With MACE-MPA-0 (machine-learned potential), we obtain for the Cs_{Rb} defect in rubidium hafnium fluoride Rb₂HfF₆ (space group P3̄m1, No. 164) (1 out of 6) an energy of substitution of 0.0 eV.
Calculations on Ag2Cu3AuI8 (space group C2) with r2SCAN yield a cell volume per atom of 33 Å³/atom.
With r2SCAN, we obtain for a (100)-oriented surface of sodium gallium iodide Na₄GaI₅ (space group C2/m, No. 12) (t_film = 19.7 Å) an ionization potential of 5.2 eV.
Calculations on Co substituting for Cr in CrGaAl2 (space group I4/mmm) (1 in 8) with r²SCAN+rVV10 yield a mean density of states in a window of roughly ±0.4 eV centred on E_F of 0.269 states/eV per atom, a spin polarisation near the Fermi level of 5.10 %, a net spin magnetization integrated over the cell of 1.165 μB and a highest spin moment of any atom of 2.940 μB.
Calculations on La3NiCu3 (space group P-1) with mBEEF yield a mean density of states in a window of roughly ±0.4 eV centred on E_F of 0.727 states/eV per atom.
Calculations on a (112̄0)-oriented surface of zirconium aluminum oxide Zr₆AlO (space group R3̄, No. 148) (t_film = 8.4 Å) with HISS yield a computed energy gap of 0.0 eV.
With PBEsol, we obtain for Ag substituting for In (site 1 of 2) in PtPd12In3 (space group P4/mmm) (1 in 6) a mean density of states in a window of roughly ±0.4 eV centred on E_F of 1.003 states/eV per atom.
Calculations on the In_{Sn} defect (4-fold site) in Sr₂Zn₄GaSn₃ intermetallic (space group P4̄m2, No. 115) (1 out of 12) with r2SCAN yield a unit-cell parameter a of 4.498 Å, a lattice constant c of 11.44 Å, a doped-site bond distance d_avg, averaged over the 4 nearest neighbours of 2.696 Å and a change in average atomic volume of -0.222 %.
Calculations on the nickel silicide Ni₂Si₃ (space group P6₃/mmc, No. 194) with r2SCAN yield a unit-cell parameter a of 3.655 Å and a lattice constant c of 11.08 Å.
With r2SCAN, we obtain for the cobalt lead silicide Co₁₁Pb₃Si₂ (space group P4/mmm, No. 123) (remark: doubtful) a formation energy per atom of 0.2 eV atom⁻¹.
Calculations on Ga₈Ag₆Pd₂Sr₃Ba (space group Fmm2, No. 42) with r2SCAN yield a cell volume per atom of 22 Å³/atom.
With optB88-vdW, we obtain for a (110)-oriented surface of lanthanum rhodium selenide La₃RhSe₂ (space group I4/mmm, No. 139) (t_film = 12.1 Å) a computed energy gap of 0.0 eV.
Calculations on the (100) surface of IrPt4Pd3 (space group I4/mmm) (7.8 Å film) with r2SCAN yield an average nearest-neighbor distance of 2.697 Å, a distance between the top and bottom atomic planes of the slab of 6.069 Å and a closest atom–atom distance of 2.661 Å.
With HSE06, we obtain for a (110)-oriented surface of chromium tantalum carbide CrTaC₂ (space group P4/mmm, No. 123) (t_film = 4.3 Å) a computed energy gap of 0.0 eV.
Calculations on a (110)-oriented surface of Y₄ScCu₅ intermetallic (space group P4/mmm, No. 123) (t_film = 9.6 Å) with HSE12 yield a computed energy gap of 0.0 eV.
With HLE17, we obtain for the (11-20) surface of Ga4NP2As (space group P3m1) (9.3 Å film) (remark: doubtful: the cells may differ in a second way, such as a distortion that only some of them made, so their differences needn't come from the stated change) an electron affinity (EA) of 4.7 eV.